{"compound": "silicon", "space_group": "I4/mmm", "method": "DFT-r2SCAN", "electronic density of states near the Fermi level (within about 0.2 eV) [states/eV per atom]": 0.378}
{"compound": "Ba1 Sb2 Zn1", "space_group": "P4/nmm", "system": "under biaxial strain of +0.8% in the (001) plane", "method": "rev-vdW-DF2", "electronic density of states near the Fermi level (within about 0.2 eV) [states/eV per atom]": 0.162, "total energy per atom referenced to zero strain [meV per atom]": 1.005, "half-trace of the in-plane stress tensor (compression negative) [GPa]": 0.627}
{"compound": "Ni1 Ti2 Zn5", "space_group": "I4/mmm", "system": "under biaxial strain of -0.5% in the (110) plane", "method": "DFT-r2SCAN", "electronic density of states near the Fermi level (within about 0.2 eV) [states/eV per atom]": 0.659, "total energy per atom referenced to zero strain [meV per atom]": 0.262, "half-trace of the in-plane stress tensor (compression negative) [GPa]": -0.610}
{"compound": "TiCo2Al2", "space_group": "R3m", "system": "-1% uniaxial strain along [0001]", "method": "DFT-r2SCAN", "electronic density of states near the Fermi level (within about 0.2 eV) [states/eV per atom]": 0.852, "spin polarisation near the Fermi level [%]": -35.06, "max. atomic spin moment ms [μB]": 1.045}
{"compound": "Y3GeN", "space_group": "Pm-3m", "system": "on the lattice of La3GeN", "method": "DFT-PBEsol", "electronic density of states near the Fermi level (within about 0.2 eV) [states/eV per atom]": 0.713}
{"compound": "Ca1 Cr1 Rh2", "space_group": "P4/mmm", "system": "at 9 GPa", "method": "WC", "electronic density of states near the Fermi level (within about 0.2 eV) [states/eV per atom]": 0.761, "mean carrier speed at the Fermi energy [10⁵ m/s]": 3.323, "spin polarisation near the Fermi level [%]": 27.73, "max. atomic spin moment ms [μB]": 1.665}
{"compound": "S6 Sn1 Ta1 Ti1", "space_group": "P3m1", "system": "uniaxial strain ∥ [11-20]: +1%, transverse dimensions constant", "method": "DFT-r2SCAN", "electronic density of states near the Fermi level (within about 0.2 eV) [states/eV per atom]": 0.317}
{"compound": "Ga1 Mn1 Ni6", "space_group": "P4/mmm", "system": "-1.6% [001] uniaxial strain", "method": "rMS-RPBEl", "electronic density of states near the Fermi level (within about 0.2 eV) [states/eV per atom]": 0.586, "spin polarisation near the Fermi level [%]": -21.04, "max. atomic spin moment ms [μB]": 3.400}
{"compound": "Mg3Pd4Ga2", "space_group": "P-3m1", "method": "optB86b-vdW", "electronic density of states near the Fermi level (within about 0.2 eV) [states/eV per atom]": 0.366}
{"compound": "Nb3Mo3PbGe", "space_group": "R3", "method": "r2SCAN+SOC", "electronic density of states near the Fermi level (within about 0.2 eV) [states/eV per atom]": 0.425}
{"compound": "neptunium antimonide", "space_group": "P4/mmm", "method": "DFT-PBEsol", "electronic density of states near the Fermi level (within about 0.2 eV) [states/eV per atom]": 3.104, "mean carrier speed at the Fermi energy [10⁵ m/s]": 1.247, "spin polarisation near the Fermi level [%]": 82.73, "Hill-averaged shear modulus GH [GPa]": 35.53, "isotropic Young's modulus in the Voigt–Reuss–Hill (VRH) scheme [GPa]": 93.28, "elastic stiffness coefficient c11 [GPa]": 118.1}
{"compound": "Ca3Y", "space_group": "Cmmm", "method": "TPSS", "electronic density of states near the Fermi level (within about 0.2 eV) [states/eV per atom]": 1.878, "mean carrier speed at the Fermi energy [10⁵ m/s]": 1.586}
{"compound": "Pd4Cu3Sn2", "space_group": "C2/m", "system": "-2% biaxial strain in the (100) plane", "method": "r2SCAN+D3(BJ)-ATM", "electronic density of states near the Fermi level (within about 0.2 eV) [states/eV per atom]": 0.275, "total energy per atom referenced to zero strain [meV per atom]": 9.145, "half-trace of the in-plane stress tensor (compression negative) [GPa]": -4.861}
{"compound": "WCo2Ni", "space_group": "P4/mmm", "method": "DFT-PBEsol", "remark": "doubtful: the average over energy may be far from the value at the Fermi level itself, and can even change the other way", "electronic density of states near the Fermi level (within about 0.2 eV) [states/eV per atom]": 0.518}
{"compound": "Mn1 Pt2 Ta1", "space_group": "I4/mmm", "method": "DFT-PBEsol", "electronic density of states near the Fermi level (within about 0.2 eV) [states/eV per atom]": 0.570, "mean carrier speed at the Fermi energy [10⁵ m/s]": 4.810, "spin polarisation near the Fermi level [%]": -21.37, "max. atomic spin moment ms [μB]": 2.781, "spin-orbit-induced magnetic anisotropy energy (positive for an easy axis) [meV per atom]": -0.902, "Ku [MJ/m³]": -9.832}
{"compound": "Co4 Ni1 Pt1", "space_group": "Pmm2", "method": "optB88-vdW", "electronic density of states near the Fermi level (within about 0.2 eV) [states/eV per atom]": 1.093, "spin polarisation near the Fermi level [%]": -66.06, "max. atomic spin moment ms [μB]": 1.676}